Computed values

We ran r2SCAN on CaCoPN (P4/nmm) and found that its Re(ε) at 633 nm is 7.7 and its Im(ε) at 633 nm is 3.8.

When AgMn3Cr8S16 (R3m) is calculated with r2SCAN (remark: metallic, and in good metals electrons carry most of the heat), the Pugh ratio (K/G) is 3.05, the speed of sound (longitudinal) is 5.80 km s⁻¹, the S-wave velocity VS is 2.77 km s⁻¹, the mean sound velocity vm is 3.12 km s⁻¹, the ΘD is 351 K and the minimum lattice thermal conductivity is 0.90 W m-1 K-1.

When CaAlB3O7 (Cmme) is calculated with r2SCAN, the Al 3p orbital occupancy per atom is 0.7, the aluminum 3p band centre (filled states only, valence band top at zero) is -4.12 eV, the B 2p orbital occupancy per atom is 1.1, the boron 2p band centre (filled states only, valence band top at zero) is -5.34 eV, the O 2p orbital occupancy per atom is 5.0 and the oxygen 2p band centre (filled states only, valence band top at zero) is -3.03 eV.

We ran HSE06 on Al2Te4O11 (P2_1/c) and found that its calculated direct band gap is 4.09 eV, its calculated band gap in the presence of spin-orbit coupling is 3.95 eV and its calculated minimum direct band gap with spin-orbit coupling is 4.04 eV.